Computed values

According to r2SCAN, a crystalline tungsten mononitride gate on a-HfSiO₄, with 2 interfacial O atoms per nm² (remark: a learned potential made the glass; this method failed its lab check) has a gate electrode EWF of 4.697 eV. According to r2SCAN, an Au₃Ga gate on a-ZrO₂ (remark: a learned potential made the glass; this method failed a lab check: effective work function on HfO₂) has a gate electrode EWF of 4.364 eV. At the r²SCAN with hybrid band edges level, the a-Be₀.₆Ta₀.₄O₁.₆/gallium nitride interface (remark: a learned potential made the glass) shows a hole barrier height of 1.259 eV. At the r2SCAN level, TiZn2 on InAs(110) shows an interfacial energy of 0.57 J/m^2. According to r²SCAN with HSE06 band edges, TaMoN on Ge(111) (remark: this method failed its lab check) has a Schottky barrier height for electrons of 0.70 eV and a Schottky barrier height for holes of -0.05 eV. According to r²SCAN+rVV10 with HSE06 band edges, Ima2 dicalcium aluminate (010) grown on R3̄ magnesium titanate (101̄4) has a valence band offset ΔE_v (positive if lower in MgTiO₃) of 2.01 eV and a conduction band offset ΔE_c (positive if lower in MgTiO₃) of 2.03 eV. At the r²SCAN+rVV10 level, Cmcm La₃TaO₇(110) covered by P6₃/mmc chromium aluminum carbide (0001) (remark: this method failed a lab check: work of separation) shows a W_sep of 1.38 J/m^2. According to r²SCAN+rVV10 with HSE06 band edges, R-3m RbLaS2(10-14) on Pmc21 ScAlN2(100) [wurtzite (11-20)] has a valence band offset ΔE_v (positive if lower in ScAlN₂) of -0.83 eV and a conduction band offset ΔE_c (positive if lower in ScAlN₂) of -1.61 eV. According to r²SCAN+rVV10, Pnma yttrium fluoride (010) covered by Pm3̄m YMg(110) (remark: this method failed a lab check: work of separation) has a W_sep of 0.69 J/m^2. At the r²SCAN with HSE06 band edges level, LaOs2 on CdTe(001) (remark: this method failed its lab check) shows a Schottky barrier height for electrons of -0.17 eV and a Schottky barrier height for holes of 1.41 eV. According to r²SCAN+rVV10, Co(0001) on VB(111) (CrB structure) has an equilibrium interfacial distance d_0 of 1.60 Å. At the r²SCAN+rVV10 level, F4̄3m TbNiSb(100) covered by Pm3̄m CuAu₃(100) shows a shortest film–substrate distance of 2.41 Å and an interfacial dipole energy of 1.23 eV. According to r²SCAN+rVV10, Pm-3m Pd3Sn(111) on P63/mmc Re(0001) has a W_sep of 4.08 J/m^2, a shortest film–substrate distance of 2.76 Å and a Φ(Pd₃Sn) − Φ(Re) of -0.26 eV. According to r²SCAN+rVV10, R3̄m strontium cyanamide (011̄2) covered by R3̄m Ba₃As₂O₈(011̄2) has a W_sep of 0.98 J/m^2, a shortest film–substrate distance of 2.46 Å and an interfacial dipole energy of 0.03 eV. At the r²SCAN+rVV10 with HSE06 band edges level, 4H silicon carbide (101̄0) with a Pnnm copper diselenide (001) overlayer (remark: this method failed a lab check: a barrier's change between two metals on one substrate) shows a Schottky barrier height for electrons of 1.94 eV and a Schottky barrier height for holes of 1.20 eV. At the r²SCAN+rVV10 with HSE06 band edges level, P4₂/m La₂Pd₂O₅(100) with an Im3̄m molybdenum(110) overlayer (remark: this method failed a lab check: a barrier's change between two metals on one substrate) shows a Schottky barrier height for electrons of 1.39 eV and a Schottky barrier height for holes of 1.47 eV. According to r²SCAN+rVV10, Pnma dicalcium stannide (100) covered by P6̄m2 tungsten carbide (112̄0) has a shortest film–substrate distance of 2.34 Å and an interfacial dipole energy of 2.48 eV. According to r²SCAN+rVV10, Pnma IrSi(011) on Fd-3m Si(100) (remark: this method failed a lab check: work of separation) has a W_sep of 2.53 J/m^2. At the r²SCAN+rVV10 level, Fm3̄m zirconium nitride (100) covered by Pca2₁ zirconia(100) (remark: carriers leaked into the film; an idealized interface; this method failed its lab check) shows a clamped-ion interfacial 1/C of -1.9 m²/F and a ΔEOT in the optical (ion-clamped) limit of -0.7 Å. At the r²SCAN+rVV10 with HSE06 band edges level, Cmce phosphorus(010) with an I4/mcm cobalt distannide (110) overlayer (remark: this method failed a lab check: a barrier's change between two metals on one substrate) shows a Schottky barrier height for electrons of 0.23 eV and a Schottky barrier height for holes of 0.16 eV. At the r2SCAN level, an AuCr gate on a-Al₂O₃ (remark: a learned potential made the glass) shows a Φ_m of the separated electrode of 4.470 eV and an unrelaxed W_sep of 1.057 J/m^2. According to HSE06+SOC, InAs/AlAs0.25Sb0.75 on GaSb(001) has a conduction band offset ΔE_c (positive if lower in InAs) of 1.219 eV, a valence band offset ΔE_v (positive if lower in AlAs₀.₂₅Sb₀.₇₅) of -0.101 eV, a calculated band gap E_g of InAs of 0.263 eV and a calculated band gap E_g of AlAs₀.₂₅Sb₀.₇₅ of 1.380 eV. At the r²SCAN+rVV10 level, the tin(100)/magnesium oxide (110) interface shows an equilibrium interfacial distance d_0 of 2.47 Å. According to r2SCAN, the interface between VRh and 6H-SiC(0001̄) has an interfacial energy of 0.74 J/m^2.